crystal, space group, case, method, remark, result
wurtzite aluminum monophosphide, -, "Pb atom occupying an Al lattice site (Pb_Al), substituted fraction x = 1/18", DFT-PBEsol, doubtful, net spin moment of the cell 0.214 μB; largest spin moment on one atom 0.018 μB
KTaO3, Pm-3m, "N substituting for O, 16.7% N", DFT-PBEsol, -, net spin moment of the cell 1 μB; largest spin moment on one atom 0.557 μB
InGaAl2N4, P-42m, "Ti substituting for Ga, 1 in 4", DFT-r2SCAN, -, net spin moment of the cell 0.926 μB; largest spin moment on one atom 0.801 μB
Tl3SbS3, R3m, "neutral Sb on the S site (Sb_S), 28-atom supercell", DFT-r2SCAN, doubtful, net spin moment of the cell 0.333 μB; largest spin moment on one atom 0.076 μB
tetragonal strontium titanium trioxide, -, "Br atom occupying an O lattice site (Br_O) (4-fold site), 16.7% Br-doped", DFT-PBEsol, -, net spin moment of the cell 1 μB; largest spin moment on one atom 0.281 μB
ordered Sc0.5Al0.5N, R-3m, "Hg atom occupying an Al lattice site (Hg_Al), substituted fraction x = 1/8", DFT-r2SCAN, -, net spin moment of the cell 1 μB; largest spin moment on one atom 0.141 μB
Hf2ZrSSe5, P3m1, "Nb atom occupying a Hf lattice site (Nb_Hf) (site 1 of 2), substituted fraction x = 1/14", BLYP, -, net spin moment of the cell 1 μB; largest spin moment on one atom 0.440 μB
ordered BeAl1.5Ga0.5O4, Pm, "Cd atom occupying an Al lattice site (Cd_Al) (site 2 of 3), substituted fraction x = 1/9", r2SCAN+D3(BJ)-ATM, -, net spin moment of the cell 1 μB; largest spin moment on one atom 0.567 μB
In4Sb3As, P-43m, "neutral As vacancy, 32-atom cell", r2SCAN0, -, net spin moment of the cell 1 μB; largest spin moment on one atom 0.030 μB
Si2GeN4, P2_1/m, "neutral missing Ge atom (v_Ge), 28-atom supercell", mBJ, -, net spin moment of the cell 4 μB; largest spin moment on one atom 0.617 μB
RbCl, R-3m, "Ba substituting for Rb, under +1% of biaxial strain in the (111) plane, 25% Ba", DFT-r2SCAN, doubtful, net spin moment of the cell 0.000 μB; largest spin moment on one atom 0.000 μB
TiSiC2, P6_3mc, "neutral missing C atom (v_C) (next to 1 Si and 3 Ti), 32-atom supercell", DFT-PBE, "doubtful: the moment doesn't fit the electron count, so bands are partly filled on this k-mesh", net spin moment of the cell 1.123 μB; largest spin moment on one atom 0.228 μB
ScAlO3, R32, "Mg substituting for Al, 25% Mg", DFT-PBEsol, doubtful, net spin moment of the cell 1 μB
ordered Ga0.8Al0.2As, Cm, "Fe atom occupying a Ga lattice site (Fe_Ga) (site 2 of 4), substituted fraction x = 1/12", DFT-PBEsol, "doubtful: the moment doesn't fit the electron count, so bands are partly filled on this k-mesh", net spin moment of the cell 3.875 μB; largest spin moment on one atom 2.856 μB
Tl2O, -, "neutral O vacancy in a sheet, 36-atom cell", DFT-r2SCAN, -, net spin moment of the cell 0.000 μB; largest spin moment on one atom 0.000 μB
Be3CuO4, Amm2, "F atom occupying an O lattice site (F_O) (next to 4 Be), substituted fraction x = 1/16", DFT-HSE06, -, net spin moment of the cell 3 μB; largest spin moment on one atom 0.675 μB
ordered Ge1.5Si1.5N4, Pm, "neutral missing Ge atom (v_Ge) (site 2 of 3), 28-atom supercell", PBE+D3, -, net spin moment of the cell 4 μB; largest spin moment on one atom 0.842 μB
Sn2SSe3, P-3m1, "Cl substituting for Se (site 3 of 3), 5.56% Cl", PBE+D3, doubtful, net spin moment of the cell 0.002 μB; largest spin moment on one atom 0.000 μB
Ba2MnMoO6, Fm-3m, "N atom occupying an O lattice site (N_O), 16.7% N-doped", PBE+U, -, net spin moment of the cell 4 μB; largest spin moment on one atom 3.223 μB
SrAg4CdO4, C2, "neutral Ag vacancy (site 1 of 2), 30-atom cell", DFT-PBE, "doubtful: the moment doesn't fit the electron count, so bands are partly filled on this k-mesh", net spin moment of the cell 0.830 μB; largest spin moment on one atom 0.091 μB
elemental ruthenium (Ru), -, "Co substitutional (Co_Ru), 4.17% Co-doped", DFT (LDA), -, net spin moment of the cell 0.004 μB; largest spin moment on one atom 0.003 μB
Y3ScIn4Al4N12, P3m1, "neutral missing In atom (v_In) (site 1 of 2), 24-atom supercell", HSE03, doubtful, net spin moment of the cell 3 μB
FeMg3S8, R-3, "N substituting for S (next to 1 S), 12.5% N", DFT-PBEsol, "doubtful: the moment doesn't fit the electron count, so bands are partly filled on this k-mesh", net spin moment of the cell 0.770 μB; largest spin moment on one atom 0.331 μB
PbPTe3, -, "Se substituting for P in a sheet, 1 in 6", DFT (LDA), doubtful, net spin moment of the cell 0.480 μB; largest spin moment on one atom 0.098 μB
α-trigermanium tetranitride, -, "S atom occupying a N lattice site (S_N) (site 3 of 4), substituted fraction x = 1/16", PBE+D3, -, net spin moment of the cell 0.958 μB; largest spin moment on one atom 0.245 μB
ordered Ge0.5Si0.5O2, C2, "Ga atom occupying a Si lattice site (Ga_Si), substituted fraction x = 1/6", DFT-r2SCAN, -, net spin moment of the cell 1 μB; largest spin moment on one atom 0.189 μB
ferroelectric sodium nitrite, -, "C atom occupying a N lattice site (C_N), substituted fraction x = 1/8", DFT-PBEsol, -, net spin moment of the cell 1 μB; largest spin moment on one atom 0.256 μB
SnSi5Ge6, P3m1, "B atom occupying a Si lattice site (B_Si) (site 2 of 5), substituted fraction x = 1/20", DFT-r2SCAN, doubtful, net spin moment of the cell 0.000 μB; largest spin moment on one atom 0.000 μB
B2 caesium iodide, -, "neutral missing I atom (v_I), 32-atom supercell", PBE+D3(BJ), doubtful, net spin moment of the cell 0.022 μB; largest spin moment on one atom 0.002 μB
B6P, R-3m, "neutral B-on-P antisite, 28-atom cell", DFT-PBE, "doubtful: the moment doesn't fit the electron count, so bands are partly filled on this k-mesh", net spin moment of the cell 1.094 μB; largest spin moment on one atom 0.227 μB
ScInO3, R-3, "neutral missing Sc atom (v_Sc), 40-atom supercell", AM05, -, net spin moment of the cell 2.999 μB; largest spin moment on one atom 0.463 μB
ordered Al1.5Ga0.5O3, Cm, "Zn atom occupying an Al lattice site (Zn_Al) (site 1 of 3), substituted fraction x = 1/9", DFT-r2SCAN, -, net spin moment of the cell 1 μB; largest spin moment on one atom 0.144 μB